Computed values

Within HISS, a vacancy of Ga in wurtzite GaN (space group P63mc) (net spin 3 μB at charge 0 and 2 μB at charge -1) (remark: the spin is unsure; such values missed their lab check) is found to have a vertical emission energy for radiative capture of an electron by the defect in charge state 0 of 1.50 eV, a vertical photoionisation energy for electron release from charge state -1 of 2.90 eV, a vertical optical emission energy, defect to valence band, charge -1 before capture of 1.16 eV and a vertical absorption energy for exciting a valence band electron to the defect at charge 0 of 2.55 eV.

The reaction O-H* + Hf(NEtMe)4 → O-Hf(NEtMe)3* + HNEtMe (Hf(NEtMe)4 = tetrakis(ethylmethylamido)hafnium) at a full inhibitor layer of (dimethylamino)trimethylsilane (bound by SiMe3(NMe2) + H* → SiC3H9* + C2H7N; 2.5 per nm²), less one molecule per cell, on amorphous HfO2 with 6.7 OH per nm² (1.19 nm² cell) was studied in r²SCAN+rVV10 (remark: one patch of a glass that a learned potential made), where its partial charge of the reacting H atom at the transition state from Bader analysis equals 0.55 e, its partial charge of the reacting Hf atom at the transition state from Bader analysis equals 2.50 e and its partial charge of the reacting N atom at the transition state from Bader analysis equals -1.25 e.

Within LAK ΔSCF on r²SCAN geometries, an O atom (of a hydroxyl; neighbours Ga at 1.88 Å (which has 4 O), Zn at 1.93 Å (4 O); H at 1.005 Å; 1.0 Å from the defect) at interstitial H (charge +1; as a hydroxyl; nearest metals Ga at 2.5 Å, Zn at 2.5 Å, Zn at 2.9 Å, In at 3.1 Å and In at 3.4 Å) in InGaZnO<sub>4</sub> (amorphous, low density, 5.24 g/cm³) (remark: a learned potential made the glass; without the cell's charged background, about 0.2 eV higher per unit of positive charge) is found to have an E<sub>B</sub>(O 1s) − ⟨E<sub>B</sub>(O 1s, defect-free film)⟩ of 1.41 eV.

A Mg<sub>Al</sub>-H<sub>i</sub> pair in α-aluminum oxide (space group R-3c) (charge -1, spin 1/2, about C3 symmetry, nucleus: Al with 6 O at 1.86 to 1.98 Å, 2.77 Å from the atom with the most spin, mean of 3 alike) was studied in r²SCAN on HSE06 geometries (remark: this charge is never the stable one; the isotropic part lacks core polarization), where its ²⁷Al isotropic hyperfine coupling constant equals -2.77 MHz and its axial part b of the aluminum-27 hyperfine interaction (A∥ = A<sub>iso</sub> + 2b) equals 0.71 MHz.

The reaction O-H* + HfCp(NMe2)3 → O-Hf(C5H5)(NMe2)2* + HNMe2 (HfCp(NMe2)3 = (cyclopentadienyl)tris(dimethylamido)hafnium) on Cu2O(100) with 5.6 bridging OH per nm² (a model of copper's native oxide) (1.43 nm² cell, gas at 10 Pa) was studied in transition-state theory on r²SCAN+rVV10 (remark: this method missed its lab check on sticking probabilities), where its activation energy for reaction out of the adsorbed state from the Arrhenius equation at 250 °C equals 0.10 eV, its log10(A / s⁻¹) for the reaction from the adsorbed state at 250 °C equals 11.6, its base-10 logarithm of the unimolecular rate constant from the adsorbed state in s⁻¹ at 250 °C equals 10.6, its lg(k<sub>rev</sub>/s⁻¹), T = 250 °C equals 6.3 and its base-10 logarithm of the reactive sticking coefficient, 250 °C equals 0.0.

Within r²SCAN+rVV10, the reaction HfCp(NMe2)3 → C11H22HfN3* + H* (by C-H scission; HfCp(NMe2)3 = (cyclopentadienyl)tris(dimethylamido)hafnium) at a full inhibitor layer of pyridine (bound by pyridine → pyridine*; 2.5 per nm²) on clean Ru(0001) (surface cell area 1.57 nm²) (remark: not checked against measurements; a product has no bond to the surface, and might desorb) is found to have a ΔE<sub>rxn</sub> (separated reactants → adsorbed products) of -0.09 eV.

Within r²SCAN on HSE06 geometries, an O<sub>i</sub> center in α-quartz silica (charge +1, spin 1/2, about C1 symmetry, nucleus: Si with 4 O at 1.60 to 1.64 Å, 3.92 Å from the atom with the most spin) is found to have an atomic spin population (Voronoi partitioning) of 0.000 electrons.

the second intermediate in the aqueous cleavage of the Ti-N bond of Ti(OH)3-NHTi(OH)3 (a cluster model of the oxidised surface of a nitride of Ti) by HO2⁻ (keeping its O-O bond) (3 further explicit waters, etchant at 1 mol/L, a path on which the metal first binds the new group; at this point: with the bond whole and a new group other than water on the metal) was studied in ωB97M-V/SMD//B3LYP-D4, where its WBI of the Ti–N bond to the leaving group equals 0.44, its central Ti atomic charge (IAO) equals 1.38 e and its intrinsic atomic orbital (IAO) charge of the departing nitrogen equals -0.97 e.

The reaction [C2H5O]* + MoO2Cl2 → Cl* + [C2H5O]MoO2Cl at a full inhibitor layer of ethanol (bound by EtOH + OH* → C2H5O* + H2O; 4.1 per nm²) on amorphous TiO<sub>2</sub> with 4.1 OH/nm² (1.46 nm² periodic slab, gas held at 10 Pa) was studied in transition-state theory on r²SCAN+rVV10 (remark: not checked against measurements; in the adsorbed product the ligand only bridges to the surface; no saddle was found; one patch of a glass that a learned potential made; the products lie above the transition state; with estimated vibrations), where its base-10 logarithm of the per-site net rate in s⁻¹ at 250 °C, assuming no competing reactions equals 4.2, its base-10 logarithm of the per-site net rate in s⁻¹ at 400 °C, assuming no competing reactions equals 4.1 and its base-10 logarithm of the per-site net rate in s⁻¹ at 550 °C, assuming no competing reactions equals 4.1.

The ligand transfer F* + Hacac → acac* + HF, which hands acac to a top Hf atom (originally bonded to 6 F) on a-HfF<sub>4</sub> (1.39 nm² supercell) was studied in transition-state theory on rev-vdW-DF2//r²SCAN+rVV10 (remark: r2SCAN+rVV10 missed its lab check on barriers; a higher saddle may lie on the way; one site of one small amorphous model; the products lie above the transition state), where its log10 of the surface reaction rate constant in s⁻¹ at 150 °C, from the adsorbed state equals 4.4, its log10 of the surface reaction rate constant in s⁻¹ at 250 °C, from the adsorbed state equals 5.9 and its log10 of the surface reaction rate constant in s⁻¹ at 350 °C, from the adsorbed state equals 6.9.

An O atom (bonded to 4 Zn; 3.07 Å from the defect) at an O vacancy holding one H (charge +1; as H on metal; the missing O was bonded to 1 Ga and 3 Zn; nearest metals Zn at 1.5 Å, Zn at 2.1 Å, Zn at 2.1 Å, Ga at 2.4 Å and Zn at 3.4 Å) in amorphous oxide of Ga and Zn in the atomic ratio 1:5 was studied in HSE06 on r²SCAN geometries (remark: such values missed their lab check; a learned potential made the glass), where its NQCC C_Q for ¹⁷O equals 2.25 MHz.

the aqueous cleavage of the Si-Si bond of SiH3-SiH3 (a cluster model of silicon) by OH⁻ with N(CH3)4⁺ (3 further explicit waters, etchant at 1 mol/L, its parts already together, associative path) was studied in PBE0-D3(BJ)/SMD//B3LYP-D4 (remark: this method missed its lab check; the change with temperature is unreliable), where its log₁₀(k<sub>TST</sub>/s⁻¹) per bond (80 °C, [preassociated etchant] = 1 M) equals 4.8.

Within transition-state theory on RPBE-D3(0) on r²SCAN+rVV10 geometries, one molecule of N<sub>2</sub> on a freestanding graphene monolayer missing two fused six-membered rings (10 atoms), with one hydrogen atom on each of the 8 pore-edge atoms (remark: not checked against measurements; rough, by a factor of ten or more; no tunnelling) is found to have a log10 of the through-sheet barrier-crossing rate (s⁻¹ per pore, from the gas phase at 1 bar, 25 °C) of 5.8 and a log10 of the through-sheet barrier-crossing rate (s⁻¹ per pore, from the gas phase at 1 bar, 400 °C) of 6.2.

the gas-phase dissociative ionization e⁻ + ZrMeCl3 → ZrCl3 + CH3⁺ + 2 e⁻ was studied in r²SCAN-D4//ωB97X-D3(BJ) (remark: not checked against measurements), where its thermodynamic energy threshold E<sub>thr</sub> at 0 K equals 13.00 eV.

A Cu<sub>Ge</sub> center in germanium (Ge) (q = -3, defect density 1×10²⁰ cm⁻³, without phonon-carrier scattering) was studied in HSE06 (partly with r²SCAN force constants) + T-matrix and Boltzmann transport (remark: the same calculation in r2SCAN missed its lab check on dopants that give free carriers; from a small supercell, whose images affect the defect strongly), where its mode-averaged phonon-defect scattering rate at 0.5 THz with only the interatomic force constants (IFCs) perturbed equals 0.070 ns⁻¹, its mode-averaged phonon-defect scattering rate at 1 THz with only the interatomic force constants (IFCs) perturbed equals 1.3 ns⁻¹, its mode-averaged phonon-defect scattering rate at 1.5 THz with only the interatomic force constants (IFCs) perturbed equals 11 ns⁻¹, its mode-averaged phonon-defect scattering rate at 2 THz with only the interatomic force constants (IFCs) perturbed equals 110 ns⁻¹, its mode-averaged phonon-defect scattering rate at 3 THz with only the interatomic force constants (IFCs) perturbed equals 60 ns⁻¹ and its mode-averaged phonon-defect scattering rate at 4 THz with only the interatomic force constants (IFCs) perturbed equals 15 ns⁻¹.

Within PBEsol, magnesium and titanium co-doped Al<sub>0.67</sub>Sc<sub>0.33</sub>N, rocksalt phase, at 8.33% and 8.33% of the cation sites, respectively (zero pressure, one Al<sub>24</sub>Sc<sub>16</sub>Ti<sub>4</sub>Mg<sub>4</sub>N<sub>48</sub> SQS) (remark: not checked against measurements) is found to have a lattice parameter a of 4.245 Å.

Within r2SCAN, a B<sub>Al</sub>-N<sub>i</sub> pair in aluminum nitride (AlN) (charge -1, atom: Al with 5 N at 1.85 to 2.16 Å, 2.2 Å from the defect) is found to have a net Bader charge on Al in the ground state of 2.41 e and a defect-induced change in the Bader charge on aluminum of 0.01 e.

Within RPBE on r²SCAN+rVV10 geometries, a shorted capacitor of polar (Pca21) Hf0.5Zr0.5O2 (001) between Ti-ended TiN(111) electrodes (8 cation planes thick, ordered alloy, rock-salt TiN strained to fit the film, abrupt single-domain model, polarization counted from cubic fluorite, with 1/6 O added for each outermost cation at its top interface) (remark: not checked against measurements; sensitive to spin; such voltages were far off in lab checks, mostly with the wrong sign) is found to have a built-in bias from the top-minus-bottom electron barrier difference at zero electric displacement of 0.12 V.

Within DD-PBE0 + transition-state theory with r²SCAN prefactors, interstitial hydrogen in amorphous indium zinc oxide (In:Zn = 2:1) (168-atom supercell, sample 3) (remark: a learned potential made the glass; the activation energy is too high, to judge by measurements) is found to have an activation energy for defect diffusion (charge +1, 100–400 °C) of 1.63 eV and a log10 of the frequency factor D<sub>0</sub> for diffusion in cm²/s, charge +1, 100–400 °C of -2.0.

Within RPBE on rescaled rev-vdW-DF2 geometries, a single nickel atom substituted into the molybdenum lattice 2.1 Å beneath the (110) face (remark: the same calculation in rev-vdW-DF2 missed its lab check on pure metals) is found to have a substitution energy relative to bulk Mo and ferromagnetic bulk Ni of 0.77 eV and a seg. energy (ref. like site at depth 4.4 Å, negative favors this site) of -0.05 eV.

Within harmonic transition-state theory on optB88-vdW//rev-vdW-DF2, scission of SiFCH3* into SiCH3* and F* on the (011) face of PtSi terminated by Si (axes b < a < c) (remark: the same calculation in rev-vdW-DF2 missed its lab check on barriers) is found to have a log10 k<sub>fwd</sub> (s⁻¹) at 200 °C of 7.3, a log10 k<sub>fwd</sub> (s⁻¹) at 300 °C of 8.2, a log10 k<sub>fwd</sub> (s⁻¹) at 400 °C of 8.8 and a lg(k<sub>rev</sub>/s⁻¹) at 300 °C, site-normalised, unit coverages of 4.6.

the aqueous conversion of [Cu(N2H4)(H2O)5]²⁺ (octahedral, doublet, ligand bound by 1 amine N) to [Cu(N2H4)(H2O)3]²⁺ (square planar, doublet, ligand bound by 1 amine N) (balanced by liquid water; ligand, in any protonation state: hydrazine) was studied in LC-ωPBE-D3(BJ)/SMD//B3LYP-D4 with no outer waters (remark: not checked against measurements), where its ΔG⦵ at 25 °C equals 12.0 kJ mol⁻¹.

An In atom (bonded to 6 O; 3.89 Å from the defect) at an O vacancy holding one H (charge -1; as H on metal; the missing O was bonded to 2 In and 1 Ga; nearest metals In at 1.8 Å, In at 2.2 Å, Ga at 2.9 Å, Ga at 3.2 Å and Ga at 3.2 Å) in amorphous oxide of In and Ga in the atomic ratio 2:1 was studied in HSE06 on r²SCAN geometries (remark: such values missed their lab check, which had only other elements; a learned potential made the glass; it may ionize in a larger cell; metals trap two of the electrons, and in HSE06 such forms are almost never as stable as charge +1; the sign means little, as η is near 1), where its C_Q(¹¹⁵In) equals 48 MHz.

Cu substituting for Ni at the Σ7 (321)[-111] symmetric tilt grain boundary in CsCl-type NiAl (one solute atom per 0.92 nm²) was studied in PBEsol (remark: not checked against measurements), where its segregation energy at the most stable site, relative to a substitutional site in bulk NiAl (negative = favorable segregation) equals -0.29 eV.

the decomposition of surface-bound CHCHCHCCHO to surface-bound CHCHCHCCO and hydrogen adatom on Cu(111) was studied in optB88-vdW//rev-vdW-DF2 (remark: the same calculation in rev-vdW-DF2 missed its lab check), where its barrier height from the adsorbed reactant to the transition state equals 1.02 eV.

Within a collision-limit estimate on ωB97M-V//PBE0-D3(BJ), the gas-phase reaction GaCl(NMe2)2 → Ga(NMe2)2 + Cl (remark: not checked against measurements) is found to have an upper bound on log10(k∞/s⁻¹) at 200 °C of -32.0, an upper bound on log10(k∞/s⁻¹) at 300 °C of -23.4 and an upper bound on log10(k∞/s⁻¹) at 400 °C of -17.4.

intergranular diffusion of Se along the Σ5 (310)[001] symmetrical tilt boundary in fcc Ag was studied in r2SCAN (remark: this method missed its lab check; may depend on the cell's width), where its migration energy of the Se interstitial or interstitialcy along [001] equals 0.35 eV.

Within scalar-relativistic ωB97M-V, an isolated pair of neutral Cs and W atoms (lowest electronic state found, relative to the separate atoms) (remark: not checked against measurements; lacks spin-orbit coupling, which matters here) is found to have an interatomic potential at 1.2 Å of 140.4 eV, an interatomic potential at 1.3 Å of 94.54 eV, an interatomic potential at 1.4 Å of 63.36 eV, an interatomic potential at 1.5 Å of 42.58 eV, an interatomic potential at 1.6 Å of 28.50 eV and an interatomic potential at 1.8 Å of 12.55 eV.

a wurtzite Al<sub>0.67</sub>Sc<sub>0.33</sub>N(0001) film sandwiched between Al-terminated CoAl(001) electrodes under short-circuit conditions (8-cation-plane alloy film, zigzag-chain minority-cation order, CsCl-type CoAl strained to match, abrupt contacts, single-domain state) was studied in r²SCAN+rVV10 (remark: not checked against measurements), where its polarisation perpendicular to the film for its central atomic structure at E = 0, relative to the h-BN-like layered phase equals 111.0 μC/cm2, its mid-film strain along the film normal, referenced to bulk with identical in-plane lattice constants equals 0.6 % and its mean cation–anion relative polar displacement along the plane normal in the bulk equals 0.50 Å.

The etch step *WBr + *Br → WBr2(g) (the W is an adatom, and takes Br from the terrace) on W(110) with its terrace covered by 0.9 Br per nm² (1.13 nm² supercell) was studied in r²SCAN+rVV10 (remark: not checked against measurements; a higher saddle may lie on the way; the initial surface has a lower form), where its forward activation energy equals 0.35 eV.

A Si atom (bonded to 4 Cl, and to O of the surface) of intact adsorbed SiCl4 on hydroxylated MgO(111) (13.1 bridging OH/nm²) (at a coverage of 1.09/nm²) was studied in r²SCAN ΔSCF on r²SCAN+rVV10 geometries (remark: not checked against measurements; a bond of the surface opens), where its Si 2p3/2 binding energy shift relative to Si bonded to 4 Cl in gas-phase SiCl<sub>4</sub> equals -3.87 eV, its ΔBE_initial(Si 2p3/2) vs. Si bonded to 4 Cl in SiCl<sub>4</sub>(g) equals -2.88 eV and its final-state relaxation contribution to the Si 2p3/2 chemical shift from silicon bonded to 4 chlorine atoms in the free SiCl<sub>4</sub> molecule equals -0.99 eV.

Within HSE06+rVV10 on r²SCAN+rVV10 geometries, one Co atom on free-standing monolayer h-BN with a single B vacancy (remark: the same calculation in r2SCAN+rVV10 missed its lab check) is found to have an E<sub>sheet</sub> + E<sub>free</sub> atom − E<sub>sheet</sub>+atom at the most stable site of 7.97 eV, a transition-state energy for penetration relative to the free atom of -7.02 eV, an energy at the most stable site relative to an adatom on the pristine sheet of -7.71 eV and an energy relative to an adatom on the pristine sheet at the transition state for passing through of -6.75 eV.